Simulation summary

β-MoSi2 (P6222, No. 180) by WC => calculated occupied-unoccupied gap 0.042 eV
trigonal Cd5ZnS5Te (P3m1, No. 156) by HSE06 => calculated occupied-unoccupied gap 0.591 eV
rhombohedral Ti4SnTe8 (R-3m, No. 166), neutral C interstitial, 26-atom cell by HSE06 => calculated occupied-unoccupied gap 0.000 eV
monoclinic Ba2TeS4 (P21/m, No. 11), P substitutional on S (site 1 of 3), 1 in 16 by HSE06 => calculated occupied-unoccupied gap 0.852 eV, total magnetic moment per cell 1 μB, max. atomic spin moment m_s 0.352 μB